Relaxed structures from a DFT study of these cases:
- interstitial Cl in RhSi (Pnma)
- a neutral Rh vacancy in RhSi (Pnma)
- Cl trapped at a vacancy of Rh in RhSi (Pnma)
- a neutral Si vacancy in RhSi (Pnma)
- Cl trapped at a vacancy of Si in RhSi (Pnma)
- Cl migration by the interstitial mechanism in RhSi (Pnma); at rest Cl takes a site of Si and pushes that atom out

They can include metastable forms, forms that only their symmetry keeps from distorting, and reference structures, such as a clean host or a free molecule. Many lattices were held, and may come from another functional. Learned potentials proposed many of the starting structures, and made any amorphous part.

A supercell (1 Cl, 48 Rh and 48 Si atoms), relaxed in r2SCAN:
97
Lattice="0 9.2835 6.3852 0 -9.2835 6.3852 11.102 0 -6.3852" pbc="T T T"
Si 10.102 -0.761 -3.587
Si 10.112 2.371 -3.544
Si 6.569 0.783 -2.863
Rh 8.326 -3.874 -1.964
Rh 8.326 -0.765 -1.965
Rh 8.319 2.298 -1.9
Rh 5.535 -0.762 -1.369
Rh 11.09 -6.973 -1.287
Rh 5.515 2.211 -1.289
Rh 11.09 2.333 -1.288
Rh 11.084 5.441 -1.29
Si 9.432 -2.32 -0.493
Si 9.382 -5.388 -0.391
Si 3.757 -2.32 -0.406
Si 3.774 0.741 -0.356
Si 9.382 0.749 -0.391
Si 9.338 6.964 -0.377
Si 9.373 3.796 -0.322
Si 7.3 -3.922 0.238
Si 7.3 -0.717 0.238
Si 7.306 2.245 0.344
Si 1.747 -0.785 0.365
Si 7.314 5.245 0.549
Rh 5.546 -2.319 1.113
Rh 5.567 -5.345 1.288
Rh 5.567 0.705 1.288
Rh 0.019 0.806 1.297
Rh 5.553 3.718 1.317
Rh 8.489 -2.319 1.666
Rh 8.361 -8.351 1.925
Rh 8.358 -5.321 1.887
Rh 2.818 -2.319 1.929
Rh 8.358 0.682 1.887
Rh 2.778 0.758 1.906
Rh 8.361 3.712 1.925
Rh 2.776 3.842 1.913
Rh 8.328 6.964 1.879
Si 10.112 2.274 2.841
Si 4.539 5.391 2.755
Si 10.102 5.405 2.798
Si 4.499 -6.923 2.857
Si 4.481 -3.934 2.869
Si 10.106 -3.868 2.852
Si 10.106 -0.771 2.853
Si 4.481 -0.706 2.869
Si 4.499 2.283 2.857
Cl 6.749 -2.321 3.035
Si 6.575 -5.5 3.53
Si 6.576 0.861 3.531
Si 6.569 3.861 3.523
Si 6.565 6.964 3.506
Si 1.008 -5.434 3.552
Si 1.045 -2.32 3.565
Si 1.008 0.794 3.552
Si 1.014 3.891 3.567
Rh 2.74 -7.005 4.49
Rh 2.759 -3.93 4.506
Rh 2.759 -0.71 4.506
Rh 8.319 2.346 4.485
Rh 2.74 2.366 4.49
Rh 2.765 5.418 4.466
Rh 2.765 8.51 4.466
Rh 8.284 -4.04 4.614
Rh 8.284 -0.6 4.614
Rh 5.535 5.407 5.016
Rh 0.011 -3.879 5.082
Rh 0.011 -0.76 5.083
Rh 11.084 -0.796 5.096
Rh 5.515 2.433 5.096
Rh 5.478 -4.226 5.191
Rh 5.478 -0.414 5.191
Si 6.661 -2.32 5.294
Si 3.81 -2.32 5.936
Si 3.774 3.904 6.03
Si 3.719 -5.521 6.08
Si 9.373 0.848 6.063
Si 3.719 0.881 6.08
Si 7.306 2.399 6.729
Si 1.747 5.43 6.75
Si 1.735 -6.977 6.761
Si 1.782 -3.872 6.754
Si 1.782 -0.768 6.754
Si 1.735 2.338 6.761
Si 7.314 -0.601 6.934
Rh 5.592 -2.32 7.569
Rh 0.019 -5.388 7.677
Rh 0.067 -2.32 7.664
Rh 0.019 0.748 7.677
Rh 5.553 0.926 7.702
Rh 0.02 3.838 7.682
Rh 0.013 6.964 7.68
Rh 2.83 -2.32 8.265
Rh 2.776 0.802 8.298
Rh 2.778 3.887 8.291
Si 4.539 -0.747 9.14
Si 1.037 -2.319 9.926
Si 1.014 0.753 9.952

A supercell (1 Cl, 48 Rh and 48 Si atoms), relaxed in r2SCAN:
97
Lattice="0 9.2835 6.3852 0 -9.2835 6.3852 11.102 0 -6.3852" pbc="T T T"
Si 10.089 -0.772 -3.579
Si 10.085 2.316 -3.558
Si 6.582 0.739 -2.835
Rh 8.324 -3.877 -1.925
Rh 8.324 -0.764 -1.924
Rh 8.322 2.278 -1.913
Rh 11.09 -6.952 -1.292
Rh 11.093 -3.887 -1.291
Rh 5.548 -0.787 -1.272
Rh 11.093 -0.754 -1.29
Rh 5.543 2.276 -1.308
Rh 11.09 2.312 -1.292
Rh 11.098 5.405 -1.279
Si 9.354 -5.404 -0.359
Si 9.38 -2.321 -0.432
Si 3.786 0.768 -0.364
Si 9.354 0.763 -0.359
Si 9.33 6.964 -0.441
Si 3.796 -2.32 -0.316
Si 9.384 3.817 -0.346
Si 7.309 -3.907 0.35
Si 7.31 -0.734 0.35
Si 7.343 2.363 0.339
Si 1.758 -0.763 0.409
Si 7.295 5.412 0.351
Rh 5.599 -5.565 1.23
Rh 5.599 0.923 1.23
Rh 5.489 -2.32 1.349
Rh 0.021 0.793 1.29
Rh 5.562 3.893 1.311
Rh 8.403 -2.321 1.739
Rh 8.343 -8.537 1.884
Rh 8.358 -5.447 1.887
Rh 8.358 0.806 1.887
Rh 2.771 0.875 1.909
Rh 2.778 3.889 1.92
Rh 8.343 3.897 1.883
Rh 8.328 6.964 1.864
Rh 2.771 -2.321 1.971
Si 4.523 -4.164 2.658
Si 4.522 -0.476 2.657
Si 10.124 -3.915 2.837
Si 10.123 -0.726 2.837
Si 10.085 2.327 2.827
Si 4.525 5.429 2.849
Si 10.089 5.415 2.806
Si 4.519 -7.043 2.852
Si 4.519 2.403 2.851
Si 6.582 -5.519 3.522
Si 0.989 -5.438 3.542
Si 0.99 0.798 3.542
Si 6.581 0.878 3.521
Si 6.582 3.905 3.55
Si 0.97 -2.32 3.576
Cl 7.053 -2.319 3.553
Si 1.017 3.869 3.572
Si 6.585 6.963 3.552
Si 4.349 -2.32 3.922
Rh 2.755 -6.998 4.5
Rh 8.31 -4.093 4.503
Rh 2.736 -3.975 4.511
Rh 2.736 -0.665 4.512
Rh 8.31 -0.546 4.503
Rh 2.755 2.357 4.5
Rh 8.322 2.365 4.472
Rh 2.771 5.432 4.526
Rh 2.771 8.495 4.526
Rh 5.447 -4.044 5.119
Rh 11.098 -0.761 5.106
Rh 5.447 -0.595 5.119
Rh 5.543 2.367 5.077
Rh 5.548 5.43 5.113
Si 9.384 0.827 6.04
Si 3.786 3.876 6.021
Si 3.79 -5.485 6.059
Si 3.789 0.845 6.059
Si 3.693 -2.32 6.175
Si 1.739 -6.929 6.735
Si 7.296 -0.768 6.736
Si 1.739 2.289 6.735
Si 7.343 2.28 6.724
Si 1.723 -3.881 6.778
Si 1.723 -0.759 6.779
Si 1.757 5.407 6.794
Rh 0.016 -5.431 7.676
Rh 0.007 -2.32 7.691
Rh 5.549 -2.32 7.654
Rh 0.017 0.791 7.676
Rh 5.562 0.75 7.696
Rh 0.021 3.85 7.675
Rh 0.002 6.964 7.668
Rh 2.763 -2.32 8.344
Rh 2.778 0.755 8.306
Rh 2.771 3.769 8.294
Si 4.525 -0.786 9.235
Si 0.988 -2.32 9.979
Si 1.017 0.775 9.957

A supercell (1 Cl, 48 Rh and 48 Si atoms), relaxed in r2SCAN:
97
Lattice="0 9.2835 6.3852 0 -9.2835 6.3852 11.102 0 -6.3852" pbc="T T T"
Si 10.077 -0.774 -3.526
Si 10.095 2.296 -3.529
Si 6.552 0.787 -2.801
Rh 8.302 -3.925 -1.901
Rh 8.316 -0.774 -1.872
Rh 8.302 2.379 -1.9
Rh 11.08 -6.926 -1.274
Rh 11.094 -3.904 -1.309
Rh 5.54 -0.773 -1.306
Rh 5.512 2.358 -1.312
Rh 11.095 2.358 -1.309
Rh 11.08 5.379 -1.275
Rh 11.074 -0.774 -1.231
Si 9.344 -5.443 -0.366
Si 9.336 -2.37 -0.416
Si 3.794 -2.328 -0.377
Si 3.794 0.782 -0.377
Si 9.337 0.823 -0.417
Si 9.344 3.897 -0.365
Si 9.381 6.924 -0.286
Si 7.238 -4.01 0.27
Si 1.774 -0.773 0.346
Si 7.269 -0.773 0.347
Si 7.238 2.464 0.271
Si 7.281 5.459 0.362
Rh 5.551 -5.441 1.286
Rh 5.562 -2.321 1.284
Rh 0.026 0.754 1.31
Rh 5.562 0.774 1.284
Rh 5.552 3.895 1.285
Rh 8.327 -2.704 1.789
Rh 8.328 1.157 1.789
Rh 8.334 -5.478 1.892
Rh 2.788 -2.309 1.897
Rh 2.788 0.761 1.897
Rh 2.794 3.853 1.899
Rh 8.334 3.931 1.892
Rh 8.335 -8.461 1.974
Rh 8.336 6.915 1.973
Si 11.061 -0.774 2.554
Cl 8.981 -0.774 2.703
Si 4.529 -6.966 2.826
Si 4.519 -3.871 2.807
Si 4.534 -0.773 2.813
Si 4.518 2.325 2.807
Si 4.53 5.42 2.826
Si 10.083 -3.982 2.87
Si 10.083 2.435 2.87
Si 10.095 5.442 2.856
Si 1.039 -5.375 3.544
Si 6.552 -5.395 3.546
Si 6.506 -2.387 3.538
Si 6.505 0.841 3.538
Si 1.039 3.829 3.544
Si 6.552 3.849 3.546
Si 1.023 -2.309 3.583
Si 1.022 0.763 3.584
Si 6.552 6.95 3.584
Rh 2.776 -6.895 4.489
Rh 2.769 -3.851 4.479
Rh 8.281 -3.812 4.489
Rh 2.751 -0.773 4.482
Rh 2.769 2.304 4.478
Rh 8.28 2.266 4.489
Rh 2.776 5.348 4.489
Rh 2.79 8.511 4.488
Rh 8.294 -0.772 4.823
Rh 5.52 -3.866 5.098
Rh 5.534 -0.772 5.051
Rh 5.519 2.32 5.096
Rh 5.512 5.379 5.073
Si 3.797 -5.389 6.031
Si 3.79 -2.306 6.018
Si 3.79 0.76 6.018
Si 3.797 3.843 6.031
Si 9.382 0.815 6.101
Si 1.799 -3.921 6.719
Si 7.281 2.279 6.747
Si 1.799 2.376 6.719
Si 1.777 -6.976 6.755
Si 1.74 -0.773 6.76
Si 1.777 5.43 6.754
Si 7.271 -0.773 6.892
Rh 0.039 -2.593 7.601
Rh 0.04 1.046 7.602
Rh 0.02 -5.499 7.682
Rh 5.549 -2.316 7.674
Rh 5.548 0.771 7.675
Rh 0.02 3.953 7.682
Rh 0.026 6.983 7.693
Rh 2.78 -2.343 8.286
Rh 2.781 0.797 8.285
Rh 2.794 3.886 8.284
Si 4.523 -0.773 9.208
Si 1.116 -2.472 10.037
Si 1.115 0.926 10.036
Rh 0.05 -0.773 11.432

A supercell (1 Cl, 48 Rh and 48 Si atoms), relaxed in r2SCAN:
97
Lattice="0 9.2835 6.3852 0 -9.2835 6.3852 11.102 0 -6.3852" pbc="T T T"
Si 10.082 -0.773 -3.599
Si 10.055 2.311 -3.55
Si 6.579 0.778 -2.808
Rh 8.315 -3.87 -1.897
Rh 8.314 -0.77 -1.896
Rh 8.309 2.322 -1.903
Rh 11.081 -6.892 -1.287
Rh 11.078 -3.891 -1.332
Rh 11.078 -0.75 -1.332
Rh 5.535 -0.746 -1.282
Rh 11.08 2.252 -1.287
Rh 5.55 2.353 -1.281
Rh 11.086 5.152 -1.195
Si 9.319 -5.407 -0.37
Si 3.784 -2.32 -0.381
Si 9.337 -2.32 -0.386
Si 9.319 0.767 -0.369
Si 9.314 3.83 -0.34
Si 9.34 6.964 -0.343
Si 3.866 0.973 -0.222
Si 7.303 2.368 0.346
Si 7.295 -3.886 0.366
Si 7.295 -0.755 0.367
Si 1.76 -0.701 0.449
Si 7.312 5.434 0.371
Rh 11.076 -2.322 1.227
Rh 5.59 -5.482 1.322
Rh 5.556 -2.32 1.29
Rh 5.59 0.842 1.322
Rh 0.007 0.863 1.305
Rh 5.563 3.892 1.301
Rh 2.774 -2.32 1.84
Rh 8.329 -8.53 1.902
Rh 8.31 -5.498 1.887
Rh 8.316 -2.321 1.897
Rh 2.798 0.875 1.925
Rh 8.31 0.859 1.887
Rh 8.33 3.89 1.902
Rh 2.787 3.961 1.905
Rh 8.343 6.964 1.918
Si 9.887 -3.966 2.704
Si 9.886 -0.675 2.703
Si 4.542 -3.885 2.783
Si 4.542 -0.755 2.784
Si 10.055 2.332 2.834
Si 4.561 5.395 2.847
Si 10.082 5.417 2.786
Si 4.539 -7.001 2.853
Si 4.539 2.361 2.855
Si 1.009 -5.404 3.524
Si 1.008 -2.32 3.521
Si 6.558 -2.32 3.549
Si 1.009 0.764 3.525
Si 1.01 3.751 3.533
Si 6.569 -5.415 3.556
Si 6.569 0.775 3.556
Si 6.579 3.865 3.577
Si 6.559 6.964 3.586
Si 2.499 6.965 3.811
Rh 2.766 -3.876 4.405
Rh 2.766 -0.765 4.405
Rh 2.77 -6.858 4.512
Rh 8.325 -3.876 4.485
Rh 8.325 -0.764 4.484
Rh 2.769 2.218 4.513
Rh 8.309 2.32 4.483
Rh 2.785 4.976 4.622
Rh 2.785 8.952 4.624
Rh 5.56 -3.875 5.087
Rh 5.56 -0.766 5.087
Rh 5.55 2.29 5.105
Rh 5.535 5.39 5.103
Rh 11.086 -0.508 5.191
Si 3.858 -2.321 5.868
Si 3.815 -5.341 6.025
Si 3.814 0.701 6.025
Si 9.314 0.814 6.045
Si 3.865 3.672 6.161
Si 1.737 -3.869 6.661
Si 1.736 -0.774 6.662
Si 7.302 2.276 6.732
Si 1.761 -6.892 6.764
Si 7.312 -0.791 6.755
Si 1.762 2.252 6.765
Si 1.76 5.345 6.832
Rh 0.013 6.964 7.629
Rh 0.007 -5.37 7.684
Rh 5.589 -2.32 7.67
Rh 0.007 0.729 7.684
Rh 5.562 0.749 7.686
Rh 0.007 3.781 7.69
Rh 2.86 -2.323 8.029
Rh 2.787 0.68 8.29
Rh 2.798 3.77 8.309
Si 4.559 -0.753 9.233
Si 1.009 0.892 9.918
Cl 0.349 -2.319 10.24

A supercell (1 Cl, 48 Rh and 48 Si atoms), relaxed in r2SCAN:
97
Lattice="0 9.2835 6.3852 0 -9.2835 6.3852 11.102 0 -6.3852" pbc="T T T"
Si 10.105 2.298 -3.554
Si 10.113 -0.809 -3.544
Si 6.557 0.728 -2.825
Rh 8.365 -3.778 -1.981
Rh 8.314 -0.791 -1.884
Rh 8.32 2.251 -1.899
Rh 11.097 -6.988 -1.286
Rh 5.531 -0.788 -1.282
Rh 11.1 -0.763 -1.291
Rh 5.528 2.281 -1.315
Rh 11.086 5.415 -1.288
Si 9.525 -5.394 -0.425
Si 9.406 -2.272 -0.365
Si 3.78 0.761 -0.366
Si 9.38 0.78 -0.363
Si 9.354 3.858 -0.408
Si 9.347 6.949 -0.408
Si 3.794 -2.302 -0.33
Si 7.308 -0.65 0.333
Si 7.305 2.328 0.319
Si 7.317 5.406 0.32
Si 1.761 -0.771 0.371
Cl 7.254 -3.666 1.06
Rh 5.549 3.87 1.224
Rh 5.513 -5.645 1.279
Rh 0.022 0.759 1.3
Rh 5.554 0.847 1.277
Rh 5.539 -2.059 1.367
Rh 8.362 -8.632 1.945
Rh 8.343 -5.645 1.922
Rh 2.784 -2.296 1.9
Rh 2.779 0.798 1.905
Rh 8.353 0.851 1.895
Rh 8.34 3.844 1.865
Rh 2.778 3.875 1.896
Rh 8.343 6.946 1.869
Rh 8.38 -1.996 2.026
Si 4.544 -3.868 2.744
Si 4.499 -7.056 2.837
Si 10.065 -3.862 2.809
Si 4.498 2.342 2.805
Si 10.103 2.334 2.834
Si 4.489 5.412 2.784
Si 10.117 5.415 2.792
Si 4.492 -0.676 2.872
Si 10.155 -0.707 2.869
Si 6.525 3.867 3.395
Si 1.038 -2.307 3.537
Si 6.562 0.774 3.531
Si 6.583 6.987 3.523
Si 6.567 -5.482 3.571
Si 1.026 -5.407 3.563
Si 1.021 0.779 3.556
Si 1.018 3.882 3.565
Si 6.571 -2.261 3.656
Rh 8.321 -3.893 4.432
Rh 2.753 -6.99 4.479
Rh 2.792 -3.856 4.46
Rh 2.751 -0.759 4.486
Rh 8.327 -0.707 4.516
Rh 2.774 2.329 4.492
Rh 8.299 2.286 4.482
Rh 2.752 5.44 4.494
Rh 2.76 8.486 4.494
Rh 5.559 -3.896 5.035
Rh 5.508 5.436 4.979
Rh 0.028 -3.821 5.086
Rh 5.523 -0.731 5.103
Rh 0.002 2.319 5.088
Rh 5.55 2.329 5.054
Si 7.174 4.043 5.769
Si 3.775 -5.419 5.977
Si 3.798 -2.324 5.995
Si 3.765 0.771 6.031
Si 9.393 0.756 6.034
Si 3.735 3.873 6.032
Si 1.763 -6.962 6.743
Si 1.772 -3.859 6.734
Si 1.76 -0.786 6.743
Si 7.313 -0.839 6.72
Si 7.29 1.994 6.807
Si 1.76 2.311 6.759
Si 1.756 5.424 6.766
Rh 0.02 -5.411 7.686
Rh 0.017 -2.305 7.681
Rh 5.558 -2.35 7.651
Rh 5.547 0.652 7.675
Rh 0.026 0.793 7.677
Rh 0.01 3.856 7.671
Rh 0.013 6.965 7.664
Rh 2.781 -2.328 8.281
Rh 2.783 0.735 8.29
Rh 2.779 3.85 8.288
Si 4.509 -0.836 9.237
Si 1.01 -2.335 9.94
Si 1.039 0.765 9.947
Rh 0.002 -0.783 11.483

A supercell (1 Cl, 47 Rh and 48 Si atoms), relaxed in r2SCAN:
96
Lattice="0 9.2835 6.3852 0 -9.2835 6.3852 11.102 0 -6.3852" pbc="T T T"
Cl 10.616 0.774 -4.516
Si 10.07 -1.11 -3.426
Si 10.069 2.657 -3.425
Si 6.551 0.774 -2.858
Rh 8.315 -3.843 -1.902
Rh 8.306 -0.764 -1.908
Rh 8.305 2.311 -1.909
Rh 11.069 -6.965 -1.253
Rh 11.095 -3.908 -1.3
Rh 5.538 -0.756 -1.297
Rh 5.536 2.305 -1.296
Rh 11.095 5.454 -1.3
Si 9.348 -5.411 -0.357
Si 9.344 -2.328 -0.356
Si 9.36 0.774 -0.378
Si 9.343 3.874 -0.356
Si 9.348 6.958 -0.357
Si 3.789 -2.276 -0.347
Si 3.775 0.773 -0.323
Si 7.3 -3.844 0.344
Si 7.3 5.391 0.344
Si 1.725 -0.765 0.403
Si 7.302 -0.76 0.362
Si 7.301 2.308 0.362
Rh 5.569 -5.405 1.289
Rh 5.561 -2.314 1.289
Rh 5.575 0.773 1.295
Rh 5.56 3.86 1.29
Rh 8.276 -8.51 1.798
Rh 8.334 -5.38 1.888
Rh 2.791 -2.325 1.905
Rh 8.332 -2.317 1.882
Rh 2.783 0.773 1.947
Rh 8.342 0.774 1.91
Rh 2.791 3.871 1.905
Rh 8.332 3.865 1.882
Rh 8.334 6.926 1.888
Si 4.523 -6.97 2.818
Si 4.532 -3.87 2.827
Si 10.082 -3.783 2.836
Si 4.553 -0.776 2.83
Si 10.078 -0.754 2.821
Si 4.553 2.322 2.83
Si 10.078 2.301 2.822
Si 10.082 5.33 2.836
Si 4.532 5.417 2.827
Si 6.557 -5.434 3.542
Si 6.552 -2.357 3.544
Si 6.552 3.903 3.544
Si 6.557 6.981 3.542
Si 1.034 -5.451 3.556
Si 1.059 -2.389 3.557
Si 6.572 0.773 3.584
Si 1.059 3.936 3.557
Si 1.279 0.774 3.854
Rh 8.299 -0.873 4.436
Rh 8.298 2.419 4.438
Rh 2.756 -6.986 4.486
Rh 2.775 -3.938 4.494
Rh 8.315 -3.895 4.483
Rh 2.805 -0.914 4.495
Rh 2.804 2.461 4.495
Rh 2.775 5.485 4.494
Rh 2.756 8.532 4.487
Rh 5.54 -3.913 5.088
Rh 0.016 -0.824 5.084
Rh 5.547 -0.812 5.086
Rh 11.069 -0.773 5.133
Rh 0.015 2.372 5.085
Rh 5.546 2.358 5.086
Rh 5.541 5.458 5.088
Si 9.236 0.773 5.818
Si 3.788 -5.461 6.038
Si 3.817 -2.385 6.047
Si 3.796 0.773 5.962
Si 3.816 3.932 6.047
Si 1.77 -3.864 6.745
Si 1.792 -0.785 6.746
Si 7.302 -0.805 6.727
Si 1.791 2.332 6.746
Si 7.302 2.351 6.727
Si 1.77 5.411 6.745
Si 1.725 -6.972 6.787
Rh 0.019 -5.309 7.668
Rh 0.019 -2.281 7.674
Rh 5.57 -2.331 7.675
Rh 0.013 0.774 7.654
Rh 5.537 0.774 7.665
Rh 0.019 3.828 7.675
Rh 0.019 6.855 7.668
Rh 2.796 -2.327 8.29
Rh 2.772 0.773 8.267
Rh 2.796 3.874 8.289
Si 4.523 -0.766 9.203
Si 1.034 -2.286 9.941
Si 1.006 0.773 9.948

A supercell (1 Cl, 48 Rh and 47 Si atoms), relaxed in r2SCAN:
96
Lattice="0 9.2835 6.3852 0 -9.2835 6.3852 11.102 0 -6.3852" pbc="T T T"
Si 10.061 -0.765 -3.553
Si 10.006 2.273 -3.564
Si 6.559 0.78 -2.834
Rh 8.325 -3.871 -1.902
Rh 8.313 -0.769 -1.896
Rh 8.3 2.321 -1.899
Rh 11.091 -6.99 -1.316
Rh 11.091 -3.841 -1.316
Rh 5.545 -0.753 -1.292
Rh 11.088 -0.815 -1.287
Rh 5.54 2.332 -1.292
Rh 11.05 2.181 -1.234
Rh 11.05 5.556 -1.233
Si 9.357 -5.416 -0.376
Si 9.335 -2.327 -0.364
Si 3.81 0.796 -0.356
Si 9.344 0.762 -0.354
Si 9.375 3.868 -0.392
Si 9.344 6.975 -0.353
Si 3.817 -2.266 -0.349
Si 7.303 -3.872 0.356
Si 7.305 -0.765 0.36
Si 1.774 -0.745 0.365
Si 7.313 2.329 0.365
Si 7.313 5.406 0.366
Rh 11.086 -5.416 1.248
Rh 5.549 -5.415 1.275
Rh 5.57 -2.311 1.291
Rh 0.021 0.822 1.301
Rh 5.57 0.78 1.298
Rh 5.565 3.868 1.306
Rh 2.817 3.865 1.845
Rh 8.33 -8.515 1.898
Rh 8.336 -5.416 1.899
Rh 2.791 -2.305 1.892
Rh 8.33 -2.318 1.897
Rh 2.798 0.804 1.907
Rh 8.338 0.773 1.897
Rh 8.348 3.868 1.896
Rh 8.338 6.962 1.897
Si 4.528 -6.962 2.813
Si 4.528 -3.87 2.814
Si 10.007 -3.821 2.822
Si 4.539 -0.769 2.83
Si 10.061 -0.783 2.832
Si 4.551 2.304 2.849
Si 10.094 2.317 2.794
Si 4.551 5.43 2.849
Si 10.093 5.419 2.795
Si 1.007 -5.416 3.538
Si 6.555 -5.416 3.538
Si 1.025 -2.326 3.535
Si 6.559 -2.328 3.551
Si 1.013 0.7 3.551
Si 6.576 0.769 3.564
Cl 1.161 3.868 3.607
Si 6.579 3.867 3.563
Si 6.576 6.967 3.565
Rh 2.764 -6.96 4.483
Rh 2.764 -3.872 4.484
Rh 8.3 -3.868 4.487
Rh 2.766 -0.826 4.483
Rh 8.313 -0.779 4.489
Rh 2.77 2.142 4.533
Rh 8.325 2.322 4.483
Rh 2.77 5.593 4.534
Rh 2.767 8.56 4.482
Rh 5.54 -3.881 5.094
Rh 5.544 -0.794 5.094
Rh 11.088 -0.732 5.099
Rh 5.547 2.316 5.089
Rh 5.547 5.418 5.089
Si 3.815 -5.416 6.011
Si 3.81 -2.345 6.03
Si 3.817 0.718 6.037
Si 9.335 0.779 6.022
Si 3.76 3.868 5.963
Si 1.746 -6.977 6.721
Si 1.747 -3.856 6.722
Si 7.305 -0.783 6.746
Si 7.303 2.324 6.742
Si 1.774 -0.804 6.751
Si 1.753 2.301 6.777
Si 1.752 5.435 6.777
Rh 0.02 3.868 7.631
Rh 0.021 -2.37 7.687
Rh 5.57 -2.329 7.683
Rh 0.013 0.698 7.695
Rh 5.569 0.763 7.676
Rh 0.012 7.038 7.696
Rh 2.797 -2.353 8.293
Rh 2.791 0.757 8.277
Rh 2.78 3.869 8.273
Si 4.539 -0.779 9.214
Si 1.014 -2.248 9.937
Si 1.025 0.778 9.919
